Calculated properties

We ran DD-RSH-CAM on Bi on Zr's site in ZrO2 (space group P42/nmc) (remark: this method missed its lab check) and found that its highest thermodynamically stable charge state is 1 e and its lowest stable charge state is -1 e.